Computed values

Formula & System & Method & Remark & Result \\
\hline
SiH₂(OH)-Ge(SiH₃)₃ + H₂O₂ reaction in water (Si–Ge bond oxidation, cluster model of SiGe) & 1 M etchant, +3 explicit H2O, multi-step oxidation & LC-ωPBE-D3(BJ)/SMD//B3LYP-D4 & this method missed its lab check; in ωB97M-V/SMD it lies below a neighboring minimum, so is no barrier from that side & ΔG at 25 °C from the separated reactants to the first transition state (Si–O bond formation with hydrogen transfer) 73.0 kJ/mol; G_rel of the 2nd TS (2 H transfers, T = 25 °C, zero at isolated reactants) 70.8 kJ/mol \\
W_4/β-Mo₂N(001) (bare surface) & adsorption only, no surface reaction & RPBE & the same calculation in r2SCAN+rVV10 missed its lab check; rests on an intact structure that is metastable against reacting with the surface & energy of the heaped or upright form less the flat-lying form 1.21 eV \\
gas-phase reaction Te(OEt)2 → TeH(OEt) + MeCHO & - & transition-state theory on ωB97M-V//PBE0-D3(BJ) & not checked against measurements & base-10 logarithm of the high-pressure limiting rate constant (in s⁻¹) at 200 °C -7.6; base-10 logarithm of the high-pressure limiting rate constant (in s⁻¹) at 300 °C -3.9; base-10 logarithm of the high-pressure limiting rate constant (in s⁻¹) at 400 °C -1.3 \\
transition state of the gas-phase abstraction Cu(acac)2 + OH → Cu(CH3C(O)CHC(CH2)O)(acac) + H2O & triplet path; acac: acetylacetonate & ωB97X-D3(BJ) & - & imaginary frequency magnitude 1431 cm⁻¹; C–O distance for the extra bond between the two reactants 2.48 Å; Mayer bond order of the additional C–O bond between the two reactants 0.14; total Hirshfeld charge of the reactant 1 fragment 0.11 e; net spin population (α − β) on the first reactant moiety 1.40 \\